Calculations on Sc4TiSb5 (space group I4/mmm) with PBEsol yield a formation energy from the elements of -0.85 eV atom⁻¹.
Calculations on the rhombohedral CoLa2Si (11-20) surface (space group No. 160) (8.1 Å thick film) with PBEsol yield a conduction band minimum below the vacuum level of 2.53 eV.
Calculations on a neutral bromine vacancy (V_Br) (site 2 of 2) in orthorhombic Br3CsK2 (space group No. 71) (30-atom simulation cell, with respect to the elemental phases) with PBEsol yield a formation enthalpy of 4.09 eV.
With r²SCAN, we obtain for silver on the copper site (Ag_Cu) in monoclinic Cu2SnTe3 (space group No. 8) (1 out of 10) a substitution energy E_sub of 0.08 eV.
With LDA, we obtain for hexagonal tungsten disilicide (space group No. 180) a theoretical energy separation between the highest filled and lowest empty states of 0.000 eV.
With r²SCAN, we obtain for tetragonal AgLiMoO4 (space group No. 82) a formation energy from the elements of -1.78 eV atom⁻¹.
With r²SCAN+rVV10, we obtain for the cubic Mg6NSi2 (111) surface (space group No. 225) (14.6 Å thick film) a DOS near EF (about ±0.2 eV) of 0.233 states/eV per atom.
With optB88-vdW, we obtain for germanium on the aluminum site (Ge_Al) in orthorhombic AlC2Nb4 (space group No. 63) (1 out of 4) a DOS near EF (about ±0.4 eV) of 0.430 states/eV per atom.
Calculations on Pb substituting for Ti (site 4 of 4) in HfTi4NbN6 (space group Pm) (1 in 8) with r²SCAN yield a DOS near EF (about ±0.4 eV) of 0.360 states/eV per atom.
Calculations on scandium on the yttrium site (Sc_Y) (3-fold site) in orthorhombic Ir2PbY5 (space group No. 69) (1 out of 20) with r²SCAN yield a DOS near EF (about ±0.4 eV) of 0.882 states/eV per atom.
Calculations on fluorine on the oxygen site (F_O) in hexagonal barium ruthenate (space group No. 186) (with 5.56% fluorine) with r²SCAN (remark: doubtful: the cells may differ in a second way, such as a distortion that only some of them made, so their differences needn't come from the stated change) yield a DOS near EF (about ±0.4 eV) of 0.511 states/eV per atom.
With HSEsol, we obtain for a neutral In-on-Al antisite in ScIn2AlO6 (space group R3) (40-atom cell) a theoretical largest gap near EF of 4.284 eV and a theoretical energy separation between the highest filled and lowest empty states of 4.284 eV.
With PBEsol, we obtain for rhodium on the indium site (Rh_In) in chalcopyrite AIS (1 out of 8) (remark: doubtful: the moment doesn't fit the electron count, so bands are partly filled on this k-mesh) a net spin magnetization integrated over the cell of 0.834 μ_B and a largest single-site spin moment (m_max) of 0.363 μ_B.
With PBEsol, we obtain for Sc3In2Al3N8 (space group P3m1) a bulk elastic modulus of 159 GPa.
Calculations on a sheet of CdAt2 (space group R-3m) (1 layer) with TASK yield a mh* (harmonic average over directions) of 0.588 m0.
Calculations on silver on the gold site (Ag_Au) in hexagonal AsAuC2Ti4 (space group No. 187) (1 out of 4) with vdW-DF-cx (remark: doubtful: it includes the strain energy of another functional's geometry) yield a substitution energy E_sub of 0.76 eV.